Computed values

We ran DFT-PBE on Ba2SrTi3O9 [Cmmm, #65] (-1.2% uniaxial strain parallel to [010]) and found that its electron effective mass is 0.60 electron masses.

When Al2SeS [R3m, #160] (4.5 GPa) is calculated with DFT (LDA), the calculated band gap is 0.67 eV.

When AgCu2Al [R-3m, #166] is calculated with PW91, the density of states within about 0.2 eV of the Fermi level is 0.279 states/eV per atom.

We ran DFT-PBEsol on CdMnSSe [R3m] (-1% biaxial strain in the (0001) plane) and found that its volume is 19.1 Å³ per atom.

We ran PBE0@PBE on a sheet of Bi2S3 (-1% biaxial strain in its plane) and found that its electron affinity is 4.71 eV.

We ran DFT-PBE on ScGaAlN3 [Imm2, #44] (+2% (001) biaxial strain) (remark: without LO-TO splitting) and found that its highest zone-center phonon is 600 cm⁻¹.

When SrHgPI [Pmm2, #25] is calculated with DFT-PBE (remark: without LO-TO splitting), the highest zone-center phonon is 316 cm⁻¹.

When FeRu [P4/nmm, #129] (+1.5% (001) biaxial strain) is calculated with DFT-PBEsol, the volume is 12.3 Å³ per atom.

When W2GeSi3 [Cmmm, #65] (-3% uniaxial strain parallel to [100]) is calculated with DFT-PBEsol, the lowest optical phonon at the zone centre (negative if imaginary) is 117.2 cm⁻¹.

We ran DFT (LDA) on Ag [Im-3m] and found that its density of states within about 0.2 eV of the Fermi level is 0.271 states/eV per atom and its mean Fermi velocity is 13.95 10⁵ m/s.

We ran PET-MAD-S 1.6 (machine-learned potential) on TiSiC2 [P63mc, #186] (-1.5% (0001) biaxial strain) (remark: without LO-TO splitting) and found that its highest zone-center phonon is 833 cm⁻¹.

Measurements on CuCl (sphalerite, F-43m) find a bulk modulus of 39.3 GPa. When CuCl (cuprous chloride) [Fm-3m, #225] is calculated with GFN1-xTB (tight binding), the bulk modulus is 85 GPa.

When TiTaSiGe [Pmmm] (+1% uniaxial strain along [100]) is calculated with AM05, the calculated band gap is 0.00 eV.

When SiC3 [P-4m2, #115] ((001) in-plane biaxial strain of +4.5%, no out-of-plane cell relaxation) is calculated with DFT-PBEsol, the mean distance to the nearest neighbour is 1.741 Å, the shortest distance from C to its first shell of neighbours is 1.700 Å and the longest distance from C to its first shell of neighbours is 1.865 Å.

We ran DFT-PBE on InFeCrO4 [R3m, #160] and found that its lattice constant a is 3.383 Å, its lattice constant c is 25.93 Å, its density is 5.557 g/cm³ and its mean distance to the nearest neighbour is 2.011 Å.

We ran DFT (LDA) on CdI2-type manganese iodide (6 GPa) (remark: not the ground state) and found that its volume is 26.6 Å³ per atom.